{"compound": "Si-N bond breaking by H2O, with assistance from NH₃, in the water-solvated Si(CH₃)(NH₂)₂-NHSiH₃ cluster model of SiCN", "system": "extra explicit waters: 3, etchant: 1 M, mechanism: associative", "method": "ωB97M-V/SMD//B3LYP-D4", "remark": "this method missed its lab check", "electronic energy of the third intermediate relative to the separated reactants (adduct) [kJ/mol]": -28.3, "electronic energy of the fourth transition state relative to the separated reactants (H transfer) [kJ/mol]": -24.7, "electronic energy of the fourth intermediate relative to the separated reactants (adduct) [kJ/mol]": -38.7, "electronic energy of the fifth transition state relative to the separated reactants (Si-N breaks) [kJ/mol]": -39.7, "electronic energy of the product complex relative to the separated reactants [kJ/mol]": -96.1}